DFT results

| compound | symmetry | method | result |
|---|---|---|---|
| CdZn9 | P-6m2 | r2SCAN | enthalpy of formation 0.04 eV atom⁻¹ |
| Tm2SeS2 | C2 | r2SCAN | density ρ 6.34 g/cm3; energy above the convex hull of competing phases 33 meV/atom |
| Ni2ScSbO6 | R3 | r2SCAN+U | enthalpy of formation -2.09 eV atom⁻¹ |
| BiBO3 (bismuth orthoborate) | Ama2 | r2SCAN+rVV10 | density ρ 6.48 g/cm3; energy above the convex hull of competing phases 67 meV/atom; cohesion energy 5.46 eV atom⁻¹ |